Formula & Symmetry & Theory & Mean atomic volume [Å3/atom] \\
\hline
TaNbN2 & P-62m & PBEsol & 10.6 \\